Calculated properties

DFT-r2SCAN predicts that tetragonal Ti₂VIr₂CuAl₂ (P4̄m2, No. 115) has a N(EF) including spin-orbit coupling of 0.23 per eV per atom and a cohesive energy with SOC of 5.54 eV/atom.

DFT-r2SCAN predicts that orthorhombic VCoRhIr (Pmmm, No. 47) has a N(EF) including spin-orbit coupling of 0.66 per eV per atom and a cohesive energy with SOC of 5.57 eV/atom.

DFT-r2SCAN gives trigonal Ag₅Pb₂O₆ (P3̄1m, No. 162) a N(EF) including spin-orbit coupling of 0.10 per eV per atom.

DFT-r2SCAN gives rhombohedral Ta₂Co₃Au₂ (R3̄m, No. 166) a N(EF) including spin-orbit coupling of 0.44 per eV per atom.

DFT-r2SCAN gives orthorhombic Ca₆PtAu₅ (Cmmm, No. 65) a N(EF) including spin-orbit coupling of 0.59 per eV per atom.

DFT-r2SCAN predicts that orthorhombic Pt₃Cu₃In₂ (Pmmm, No. 47) has a N(EF) including spin-orbit coupling of 0.25 per eV per atom.

DFT-r2SCAN predicts that orthorhombic BaPtIn₄ (Cmcm, No. 63) has a N(EF) including spin-orbit coupling of 0.35 per eV per atom.

DFT-r2SCAN predicts that orthorhombic NiSn₄ (Ccce, No. 68) has a N(EF) including spin-orbit coupling of 0.44 per eV per atom.